Within HSE, MgBaSeSO8 [No. 146] (under 10 GPa pressure) is found to have a calculated E_g of 6.8 eV.

Within r2SCAN+SOC, AgLaO2 [No. 194] (with the lattice vectors of GdAgO2) is found to have a calculated E_g of 3.3 eV.